With r²SCAN, we obtain for SrCuScS₃ (strontium copper scandium sulfide) (#11) a field gradient Vzz (Sr) of 2.03 ×10²¹ V/m², a field gradient's asymmetry (Sr) of 0.65, a quadrupole coupling size (Sr) of 15.0 MHz, a highest NQR line (Sr) of 2.41 MHz, a field gradient Vzz (Cu) of 1.20 ×10²¹ V/m² and a field gradient's asymmetry (Cu) of 0.61.
With r²SCAN, we obtain for Zr₃Fe₂Cu₂P₄ (zirconium iron copper phosphide) (#164) a mean Bader charge (Zr) of 1.67 e, a mean Bader charge (Fe) of 0.37 e, a mean Bader charge (Cu) of -0.34 e and a mean Bader charge (P) of -1.26 e.
Calculations on CeSe₄Cl₆ (#2) with HSE yield a calculated band gap of 2.14 eV.
Calculations on BiCrPaO₆ (bismuth chromium protactinium oxide) (#163) with r²SCAN yield an electron effective mass of 9.70 m_e.
Calculations on C₂₀H₃₄N₄O₁₈U₂ (#2) with r²SCAN+rVV10 yield an elastic constant (C11) of 22.4 GPa, an elastic constant (C12) of 13.5 GPa, an elastic constant (C13) of 14.3 GPa, an elastic constant (C22) of 27.6 GPa, an elastic constant (C23) of 12.6 GPa and an elastic constant (C33) of 42.1 GPa.
With r²SCAN, we obtain for NaAgF₃ (sodium silver fluoride) (#14) an electron density of states mass of 9.9 m_e, an effective density of conduction states at 300 K of 7.8e+20 per cm³, a distance to the next conduction band of its spin of 0.00 eV, a hole mass of 4.9 m_e, a hole density of states mass of 4.3 m_e and an effective density of valence states at 300 K of 2.2e+20 per cm³.
Calculations on Sc6Bi2Sb3Te (C2/m) with r²SCAN+rVV10 yield an interband ε2 (3 eV) of 14 and an interband ε2 (5 eV) of 7.4.
With r²SCAN, we obtain for LaRhIrGa₂ intermetallic (#119) a unscreened plasma energy of free electrons of 4.41 eV, a least unscreened plasma energy over polarisations of 3.43 eV, a lowest plasmon of 6.34 eV, a sunlight absorbed by an opaque piece of 43 %, a daylight through a 10 nm film of 24 % and a width of hyperbolic range of 0.00 eV.
Calculations on Ni2Pd2SnSi (P4mm) with r²SCAN yield a shear modulus of 43.8 GPa, a Young's modulus of 121 GPa, a Poisson ratio of 0.38, a density of 9.26 g/cm³, a hydrostatic bulk modulus of 163 GPa and a universal anisotropy index of 2.2.
Calculations on Ag₆MnGeS₈ (#216) with r²SCAN yield an elastic constant (C11) of 73.9 GPa, an elastic constant (C12) of 55.0 GPa and an elastic constant (C44) of 15.9 GPa.
Calculations on In₂SeS₂ (#109) with HSE yield a calculated least direct gap of 2.70 eV and a calculated band gap with spin-orbit coupling of 2.65 eV.
With r²SCAN, we obtain for Cs₃K₂YF₉ (cesium potassium yttrium fluoride) (#164) a mean Bader basin volume (Cs) of 38.4 Å³, a mean Bader basin volume (K) of 17.7 Å³, a mean Bader basin volume (Y) of 12.1 Å³ and a mean Bader basin volume (F) of 18.5 Å³.
Calculations on Mn₂Sc₂O₇ (manganese scandium oxide) (#227) with r²SCAN+SOC yield an orbital moments (spins along a, Mn) of -0.014 μB.
With r²SCAN+rVV10, we obtain for BaTe₃ (barium telluride) (#25) an absorption of a small sphere in water (400 to 700 nm) of 15 μm²/μm³ and an absorption of a small sphere in water (700 to 1350 nm) of 9.1 μm²/μm³.
With r²SCAN, we obtain for TiVIr₂ intermetallic (#63) a largest spin moment within a sphere of 0.90 μB.
Calculations on NiSc₂NpO₈ (nickel scandium neptunium oxide) (#12) with r²SCAN+U yield a volume of 12.1 Å³/atom.
Calculations on Ca₂Ni₅Zn₁₂ intermetallic (#166) with r²SCAN yield a wavelength (dip in reflectance) of 480 nm and a reflectance (dip in reflectance) of 53 %.
Calculations on CoZr6Cl15 (Im-3m) with r²SCAN yield a mean Bader basin volume (Co) of 21.3 Å³, a mean Bader basin volume (Zr) of 13.0 Å³ and a mean Bader basin volume (Cl) of 29.4 Å³.
Calculations on CaY3Ag4 (P4/mmm) with r²SCAN yield a bulk modulus of 61 GPa.
Calculations on Ba(OH)I·4H₂O (#2) with r²SCAN+rVV10 yield an electron mass (at 18° from a) of 0.38 m_e, an electron mass (at 17° from the normal to the ab plane) of 0.41 m_e and an electron mass (at 3° from the normal to the ac plane) of 0.59 m_e.
With r²SCAN, we obtain for GdYCu₂O₂Se₂ (#99) a nearest neighbours (Y–O) of 2.24 Å, a nearest neighbours (Gd–O) of 2.27 Å and a nearest neighbours (Cu–Se) of 2.50 Å.
Calculations on HfNiCu intermetallic (#107) with r²SCAN yield an electrons per atom (filled shells, Hf 5d) of 3.3, a band centre from the Fermi level (filled shells, Hf 5d) of -2.79 eV, an electrons per atom (filled shells, Ni 3d) of 8.8, a band centre from the Fermi level (filled shells, Ni 3d) of -2.00 eV, an electrons per atom (filled shells, Cu 3d) of 9.6 and a band centre from the Fermi level (filled shells, Cu 3d) of -3.62 eV.
With r²SCAN+U, we obtain for Cs2KCeF6 (Fm-3m) a mean Bader basin volume (Cs) of 38.7 Å³, a mean Bader basin volume (K) of 18.2 Å³, a mean Bader basin volume (Ce) of 17.8 Å³ and a mean Bader basin volume (F) of 18.6 Å³.
With r²SCAN, we obtain for KGaCr₂O₈ (potassium gallium chromium oxide) (#147) an electron density of states mass of 3.6 m_e, an effective density of conduction states at 300 K of 1.7e+20 per cm³, a distance to the next conduction band of 0.27 eV, a hole mass of 3.7 m_e, a hole density of states mass of 13 m_e and an effective density of valence states at 300 K of 1.1e+21 per cm³.